Computed values

PET-OMat-S (machine-learned potential) predicts that zinc-blende CdTe (F-43m) has a compression modulus of 34 GPa. In experiments on it, the bulk modulus is 42 GPa (zincblende).